{"formula": "C12H10Br2CdN2O4", "sg": "P-1", "xc": "LDA", "computed bandgap [eV]": 1.90}